Computed values

According to rVV10, XeC2O4F2 [C2/m] (at 1 GPa) has a maximum distance from F to its first-shell neighbors of 2.056 Å and a relative volume change of -6.695 %.
According to r2SCAN+D3(BJ), CCl2F3I [Cmce] has a maximum distance from F to its first-shell neighbors of 1.317 Å.
According to r2SCAN, IrAg₂BaF₈ [P2/m] (biaxially strained by +4.5% in the (100) plane) has a maximum distance from F to its first-shell neighbors of 3.037 Å and a (100) out-of-plane strain of -3.579 %.
At the r2SCAN+D3(BJ) level, C3F6 [P-1] (at 4 GPa) shows a maximum distance from F to its first-shell neighbors of 1.346 Å and a relative volume change of -16.66 %.
At the PBEsol level, VNa₂S₂F [C2/m] (at p = 8 GPa) shows a maximum distance from F to its first-shell neighbors of 2.247 Å and a relative volume change of -11.65 %.
At the HSE06+D3 level, CFC-13 [Cmc2₁] shows a maximum distance from F to its first-shell neighbors of 1.334 Å.
At the HSE06+D3 level, α-CF4 [C2/c] (at 1 GPa) shows a maximum distance from F to its first-shell neighbors of 1.325 Å and a relative volume change of -9.518 %.
According to r2SCAN+D3(BJ), tetrafluorobenzene [P2₁/c] (at p = 2 GPa) has a maximum distance from F to its first-shell neighbors of 1.342 Å and a relative volume change of -10.76 %.
According to HSE06+D3, C₂₈H₁₂F₄N₄O₂S₂ [P1̄] (at p = 3 GPa) has a maximum distance from F to its first-shell neighbors of 1.328 Å and a relative volume change of -14.22 %.
According to rVV10, C23H6F10O2S2 [P-1] has a maximum distance from F to its first-shell neighbors of 1.357 Å.
At the rVV10 level, C₁₇H₁₀FN₃O₂ [P1̄] (at p = 1.5 GPa) shows a maximum distance from F to its first-shell neighbors of 1.379 Å and a relative volume change of -7.497 %.
According to HSE06, Ga₂F₃ [C2/m] (at p = 16 GPa) has a maximum distance from F to its first-shell neighbors of 2.291 Å and a relative volume change of -19.81 %.
At the HSE06 level, Ni₄CaSrF₁₂ [C2/m] (biaxially strained by +2% in the (001) plane) shows a maximum distance from F to its first-shell neighbors of 2.062 Å and a (001) out-of-plane strain of -2.146 %.